Simulation summary

r2SCAN predicts that an In atom (bonded to 4 O; to 5 O without the defect; 2.59 Å from the defect) at an O vacancy (charge 0; the missing O was bonded to 2 In and 2 Ga; nearest metals In at 1.6 Å, Ga at 2.0 Å, Ga at 2.4 Å, In at 2.6 Å and Zn at 2.9 Å) in non-crystalline InGaZnO₄ (remark: such values missed their lab check, which had only other elements; a learned potential made the glass) has a quadrupole coupling C_Q of ¹¹⁵In of 134 MHz and a field-gradient asymmetry η of 0.84.